DFT results

According to r2SCAN+U, monoclinic Na₂FeRhO₆ in P2₁/c has a mean atomic volume of 10.5 Å³ per atom.
At the r²SCAN level, LiReO4 in P63mc shows a magnetic moment of 0.00 Bohr magnetons per atom.
At the r²SCAN level, orthorhombic Mn₄N₃ in Cmmm shows a magnetic moment of 0.04 Bohr magnetons per atom.
At the r2SCAN+U level, Gd2Ni2O5 in R32 shows a magnetization of 0.14 T and an energetic preference for ferromagnetism over the lowest-lying alternative ordering of -42 meV per magnetic atom.